Simulation summary

[PBE+D3] SnSSe [P6_3mc], (0001) in-plane biaxial strain of -1.5%: lowest optical phonon at the zone centre (negative if imaginary) = 22.47 cm⁻¹
[PET-OMat-S (machine-learned potential)] GeBi2Te4, nanosheet, +2% in-plane biaxial strain: lowest optical phonon at the zone centre (negative if imaginary) = 21.12 cm⁻¹
[DFT (PBEsol)] TiMoN2 [P-6m2], at the lattice parameters of ZrMoN2: lowest optical phonon at the zone centre (negative if imaginary) = 185.6 cm⁻¹
[PET-OMAD-S+D3(BJ) (machine-learned potential)] LiScS2 [R-3m]: lowest optical phonon at the zone centre (negative if imaginary) = 213.2 cm⁻¹
[MACE-MPA-0 (machine-learned potential)] ScIn2BN4 [P3m1]: lowest optical phonon at the zone centre (negative if imaginary) = -225.4 cm⁻¹
[GFN1-xTB (tight binding)] hcp Cu: lowest optical phonon at the zone centre (negative if imaginary) = 66.80 cm⁻¹
[PBE+D3(BJ)] L10 AuAg [P4/mmm], +1.5% uniaxial strain along [100]: lowest optical phonon at the zone centre (negative if imaginary) = 103.1 cm⁻¹
[MACE-MPA-0 (machine-learned potential)] Zr3GeO8 [Cmmm]: lowest optical phonon at the zone centre (negative if imaginary) = 70.42 cm⁻¹
[MEAM (force field)] MoPt [P-6m2], (0001) in-plane biaxial strain of -1%: lowest optical phonon at the zone centre (negative if imaginary) = 89.13 cm⁻¹
[SevenNet-l3i5 (machine-learned potential)] Hf2ZrNbO8 [P-4m2]: lowest optical phonon at the zone centre (negative if imaginary) = -30.26 cm⁻¹
[DFT (PBE)] Ga4PN3 [P-43m]: lowest optical phonon at the zone centre (negative if imaginary) = 147.2 cm⁻¹
[SevenNet-l3i5 (machine-learned potential)] AuCuCl2 [P4/mmm] (remark: doubtful: it relaxed to a cell whose proportions differ from the given one's by over 8%): lowest optical phonon at the zone centre (negative if imaginary) = -109.0 cm⁻¹
[DFT (PBE)] MoRh [R-3m], (0001) in-plane biaxial strain of +2%: lowest optical phonon at the zone centre (negative if imaginary) = 98.48 cm⁻¹
[DFT (PBEsol)] CdZnSSe [Pmm2], (100) in-plane biaxial strain of +2.25% (remark: doubtful: the result may have an error that comes from the set-up or the analysis): lowest optical phonon at the zone centre (negative if imaginary) = 56.85 cm⁻¹
[DFT (PBEsol)] Pb2ScTaO6 [P4/mmm]: lowest optical phonon at the zone centre (negative if imaginary) = -133.1 cm⁻¹
[PET-OMAD-S (machine-learned potential)] Li5Cl4Br [I4/mmm]: lowest optical phonon at the zone centre (negative if imaginary) = 62.95 cm⁻¹